Relaxed structures from a DFT study of Be on Si's site next to P on Si's site in SiC (P63mc); 4H polytype

They can include metastable forms, forms that only their symmetry keeps from distorting, and reference structures, such as a clean host or a free molecule. Many lattices were held, and may come from another functional. Learned potentials proposed many of the starting structures, and made any amorphous part.

A supercell with the defect (1 Be, 48 C, 1 P and 46 Si atoms, charge -1), relaxed in r2SCAN:
96
Lattice="9.2337 5.3311 0 -9.2337 5.3311 0 0 5.3311 10.0772" pbc="T T T"
Si -6.16 5.319 0.003
Si -1.554 8.007 0
Si 1.547 8.007 0.003
C 0.008 10.656 1.837
C -1.539 2.672 1.891
C 1.539 2.665 1.887
C -6.155 5.33 1.89
C -3.078 5.331 1.888
C -0.001 5.332 1.889
C 3.078 5.33 1.886
C 6.149 5.328 1.89
C -4.618 7.995 1.891
C -1.54 7.995 1.888
C 1.54 7.994 1.89
C 4.618 7.995 1.887
Si -0.004 1.79 2.516
Si -4.611 4.439 2.528
Si -1.539 4.444 2.532
Si 1.539 4.445 2.525
Si 4.617 4.442 2.526
Si -6.154 7.109 2.526
Si -3.078 7.104 2.534
Si -0.002 7.105 2.532
Si 3.083 7.105 2.524
Si 6.159 7.106 2.522
Si -1.552 9.768 2.519
Si 1.551 9.765 2.52
C -1.539 4.445 4.417
C 1.539 4.44 4.408
C -6.155 7.106 4.417
C -3.075 7.107 4.419
C -0.001 7.106 4.415
C 3.077 7.106 4.416
C 6.156 7.108 4.417
C -4.617 9.772 4.42
C -1.533 9.775 4.402
C 1.535 9.773 4.41
C 4.618 9.773 4.411
C 0.001 12.432 4.407
Si 3.073 5.328 5.047
Si -7.695 8 5.043
Si -4.61 7.993 5.047
Si 1.531 7.99 5.044
Si 4.616 8 5.045
Si 7.694 8.005 5.042
Si -3.074 10.662 5.044
Si -0.004 10.66 5.045
Si 3.082 10.66 5.045
Si -3.071 5.335 5.089
Si -0.007 5.334 5.076
Si -1.537 7.989 5.086
C 0.005 5.329 6.916
C -4.616 7.995 6.929
C -1.538 8.008 6.928
C 1.534 7.994 6.932
C 4.613 7.992 6.931
C -6.158 10.665 6.938
C -3.081 10.665 6.932
C 0.002 10.667 6.93
C 3.071 10.663 6.932
C 6.148 10.656 6.931
C -1.537 13.333 6.931
C 1.534 13.327 6.935
Be -1.53 6.216 7.534
Si 1.489 6.201 7.528
Si -6.153 8.883 7.549
Si -3.045 8.86 7.541
Si -0.035 8.865 7.541
Si 3.072 8.883 7.548
Si 6.156 8.926 7.54
Si 4.655 11.535 7.54
Si -4.62 11.552 7.55
Si -1.54 11.558 7.548
Si 1.536 11.554 7.549
Si -0.009 14.271 7.528
C 4.632 11.549 9.449
C -1.482 6.189 9.501
C 1.481 6.191 9.472
C -6.153 8.884 9.452
C -3.068 8.875 9.45
C -0.002 8.892 9.45
C 3.069 8.877 9.451
C 6.151 8.885 9.45
C -4.63 11.549 9.453
C -1.536 11.565 9.45
C 1.534 11.565 9.452
C -0.003 14.283 9.472
P -0.034 5.352 10.065
Si -4.605 7.991 10.069
Si -1.524 7.972 10.063
Si 1.523 8.005 10.075
Si 4.617 7.998 10.074
Si -3.076 10.655 10.073
Si -0.001 10.663 10.075
Si 3.086 10.666 10.07
Si 6.186 10.664 10.062

A supercell with the defect (1 Be, 48 C, 1 P and 46 Si atoms, charge -1), relaxed in HSE06:
96
Lattice="9.2337 5.3311 0 -9.2337 5.3311 0 0 5.3311 10.0772" pbc="T T T"
Si -6.16 5.32 0.003
Si -1.554 8.008 0
Si 1.547 8.007 0.003
C 0.008 10.656 1.834
C -1.539 2.672 1.891
C 1.539 2.665 1.887
C -6.155 5.33 1.89
C -3.078 5.331 1.887
C -0.001 5.332 1.889
C 3.078 5.33 1.886
C 6.149 5.328 1.89
C -4.618 7.995 1.891
C -1.54 7.995 1.888
C 1.539 7.994 1.89
C 4.618 7.995 1.888
Si -0.004 1.789 2.515
Si -4.611 4.44 2.527
Si -1.539 4.444 2.532
Si 1.539 4.445 2.525
Si 4.617 4.442 2.526
Si -6.154 7.109 2.526
Si -3.078 7.105 2.533
Si -0.002 7.105 2.531
Si 3.082 7.105 2.524
Si 6.159 7.106 2.522
Si -1.552 9.768 2.518
Si 1.55 9.765 2.52
C -1.539 4.444 4.417
C 1.539 4.441 4.409
C -6.156 7.106 4.418
C -3.075 7.106 4.418
C -0.001 7.106 4.415
C 3.078 7.106 4.416
C 6.156 7.108 4.417
C -4.617 9.772 4.42
C -1.532 9.774 4.402
C 1.535 9.773 4.41
C 4.618 9.773 4.412
C 0.001 12.432 4.407
Si 3.073 5.328 5.047
Si -7.695 8 5.043
Si -4.61 7.993 5.047
Si 1.531 7.99 5.044
Si 4.617 8 5.045
Si 7.694 8.005 5.042
Si -3.074 10.662 5.043
Si -0.004 10.66 5.046
Si 3.082 10.66 5.045
Si -3.07 5.335 5.089
Si -0.008 5.334 5.076
Si -1.537 7.989 5.085
C 0.004 5.329 6.916
C -4.616 7.996 6.93
C -1.538 8.007 6.929
C 1.535 7.994 6.933
C 4.614 7.992 6.932
C -6.159 10.665 6.939
C -3.081 10.665 6.932
C 0.002 10.667 6.93
C 3.071 10.663 6.933
C 6.149 10.657 6.932
C -1.537 13.332 6.932
C 1.533 13.327 6.936
Be -1.53 6.216 7.535
Si 1.489 6.201 7.529
Si -6.153 8.884 7.549
Si -3.046 8.86 7.541
Si -0.035 8.865 7.541
Si 3.073 8.883 7.548
Si 6.157 8.926 7.541
Si 4.655 11.536 7.541
Si -4.619 11.552 7.55
Si -1.54 11.557 7.548
Si 1.536 11.554 7.55
Si -0.009 14.27 7.529
C 4.632 11.549 9.449
C -1.481 6.188 9.501
C 1.48 6.19 9.473
C -6.153 8.884 9.452
C -3.068 8.875 9.45
C -0.001 8.892 9.45
C 3.069 8.877 9.451
C 6.151 8.885 9.45
C -4.63 11.549 9.453
C -1.535 11.565 9.45
C 1.534 11.565 9.452
C -0.002 14.285 9.473
P -0.033 5.351 10.064
Si -4.606 7.991 10.069
Si -1.524 7.972 10.063
Si 1.523 8.005 10.075
Si 4.617 7.998 10.074
Si -3.076 10.655 10.072
Si -0.001 10.663 10.074
Si 3.086 10.666 10.07
Si 6.186 10.664 10.061

A supercell with the defect (1 Be, 48 C, 1 P and 46 Si atoms, charge -1), relaxed in PBEsol:
96
Lattice="9.2337 5.3311 0 -9.2337 5.3311 0 0 5.3311 10.0772" pbc="T T T"
Si -6.16 5.32 0.002
Si -1.553 8.008 -0.001
Si 1.546 8.007 0.002
C 0.008 10.656 1.832
C -1.54 2.672 1.889
C 1.539 2.664 1.887
C -6.154 5.33 1.89
C -3.077 5.332 1.887
C -0.001 5.332 1.888
C 3.077 5.33 1.886
C 6.15 5.328 1.888
C -4.618 7.995 1.891
C -1.539 7.995 1.888
C 1.539 7.994 1.89
C 4.618 7.995 1.888
Si -0.004 1.788 2.514
Si -4.611 4.44 2.528
Si -1.539 4.444 2.531
Si 1.539 4.445 2.525
Si 4.617 4.442 2.526
Si -6.154 7.109 2.526
Si -3.077 7.105 2.533
Si -0.002 7.105 2.531
Si 3.082 7.105 2.524
Si 6.159 7.106 2.522
Si -1.551 9.769 2.518
Si 1.549 9.765 2.52
C -1.539 4.445 4.416
C 1.537 4.441 4.41
C -6.156 7.107 4.418
C -3.074 7.106 4.418
C -0.001 7.106 4.415
C 3.078 7.106 4.416
C 6.157 7.108 4.416
C -4.617 9.773 4.42
C -1.532 9.773 4.403
C 1.535 9.774 4.41
C 4.62 9.774 4.413
C 0.001 12.431 4.406
Si 3.072 5.328 5.047
Si -7.696 8 5.043
Si -4.61 7.993 5.047
Si 1.532 7.991 5.045
Si 4.617 8.001 5.045
Si 7.695 8.004 5.042
Si -3.073 10.661 5.044
Si -0.004 10.659 5.046
Si 3.082 10.66 5.046
Si -3.069 5.336 5.09
Si -0.008 5.335 5.078
Si -1.537 7.988 5.087
C -0.005 5.334 6.92
C -4.617 7.996 6.93
C -1.538 7.997 6.933
C 1.535 7.994 6.934
C 4.615 7.992 6.932
C -6.16 10.666 6.939
C -3.081 10.663 6.933
C 0.002 10.665 6.931
C 3.073 10.664 6.933
C 6.157 10.662 6.936
C -1.537 13.332 6.932
C 1.532 13.328 6.936
Be -1.531 6.217 7.54
Si 1.488 6.202 7.531
Si -6.154 8.884 7.549
Si -3.046 8.859 7.541
Si -0.035 8.864 7.542
Si 3.074 8.884 7.548
Si 6.157 8.926 7.54
Si 4.656 11.536 7.541
Si -4.62 11.552 7.549
Si -1.54 11.557 7.548
Si 1.536 11.553 7.55
Si -0.01 14.271 7.53
C -3.068 8.875 9.45
C -0.001 8.892 9.449
C 6.151 8.885 9.449
C 4.632 11.549 9.448
C -1.535 11.565 9.45
C -1.481 6.188 9.49
C 1.48 6.189 9.473
C -6.153 8.884 9.452
C 3.069 8.877 9.451
C -4.63 11.549 9.452
C 1.534 11.565 9.452
C -0.002 14.285 9.472
P -0.033 5.351 10.062
Si -4.606 7.992 10.069
Si -1.524 7.971 10.061
Si 1.523 8.004 10.075
Si 4.618 7.998 10.074
Si -3.076 10.656 10.072
Si -0.001 10.663 10.074
Si 3.086 10.666 10.07
Si 6.186 10.665 10.059

A supercell with the defect (1 Be, 48 C, 1 P and 46 Si atoms, charge -1), relaxed in RPBE:
96
Lattice="9.2337 5.3311 0 -9.2337 5.3311 0 0 5.3311 10.0772" pbc="T T T"
Si -6.16 5.32 0.002
Si -1.553 8.007 -0.001
Si 1.547 8.006 0.002
C 0.007 10.656 1.836
C -1.54 2.672 1.889
C 1.539 2.665 1.887
C -6.154 5.33 1.89
C -3.077 5.332 1.887
C -0.001 5.332 1.888
C 3.078 5.33 1.886
C 6.15 5.328 1.888
C -4.618 7.995 1.891
C -1.539 7.995 1.888
C 1.539 7.994 1.89
C 4.618 7.995 1.888
Si -0.004 1.788 2.515
Si -4.611 4.44 2.528
Si -1.539 4.444 2.531
Si 1.539 4.445 2.526
Si 4.617 4.442 2.526
Si -6.154 7.109 2.526
Si -3.077 7.105 2.534
Si -0.003 7.105 2.532
Si 3.082 7.105 2.524
Si 6.159 7.106 2.522
Si -1.551 9.768 2.519
Si 1.55 9.765 2.52
C -1.539 4.445 4.416
C 1.537 4.441 4.41
C -6.156 7.107 4.418
C -3.074 7.106 4.418
C -0.001 7.106 4.415
C 3.078 7.106 4.416
C 6.156 7.108 4.416
C -4.617 9.773 4.419
C -1.532 9.773 4.403
C 1.535 9.774 4.41
C 4.62 9.774 4.413
C 0.001 12.431 4.407
Si 3.072 5.328 5.047
Si -7.696 8 5.043
Si -4.61 7.993 5.047
Si 1.532 7.991 5.044
Si 4.617 8.001 5.045
Si 7.695 8.005 5.042
Si -3.074 10.661 5.044
Si -0.004 10.659 5.046
Si 3.082 10.66 5.046
Si -3.069 5.336 5.091
Si -0.008 5.335 5.078
Si -1.537 7.988 5.087
C -0.006 5.335 6.921
C -4.617 7.996 6.93
C -1.538 7.995 6.934
C 1.535 7.994 6.934
C 4.615 7.993 6.932
C -6.16 10.666 6.939
C -3.081 10.663 6.933
C 0.002 10.665 6.931
C 3.073 10.664 6.933
C 6.159 10.663 6.937
C -1.537 13.332 6.932
C 1.532 13.328 6.936
Be -1.532 6.217 7.54
Si 1.488 6.202 7.53
Si -6.154 8.884 7.549
Si -3.045 8.859 7.541
Si -0.035 8.863 7.541
Si 3.074 8.884 7.548
Si 6.158 8.927 7.541
Si 4.656 11.536 7.541
Si -4.619 11.552 7.55
Si -1.54 11.557 7.548
Si 1.536 11.553 7.55
Si -0.01 14.271 7.529
C -3.068 8.875 9.449
C -0.001 8.892 9.449
C 6.151 8.885 9.449
C 4.631 11.55 9.448
C -1.536 11.564 9.45
C -1.484 6.19 9.486
C 1.482 6.191 9.471
C -6.153 8.884 9.452
C 3.07 8.877 9.451
C -4.629 11.55 9.452
C 1.534 11.564 9.452
C -0.002 14.281 9.471
P -0.034 5.352 10.062
Si -4.606 7.992 10.069
Si -1.525 7.972 10.06
Si 1.523 8.005 10.075
Si 4.618 7.998 10.074
Si -3.076 10.655 10.072
Si -0.001 10.663 10.074
Si 3.086 10.666 10.069
Si 6.186 10.665 10.058
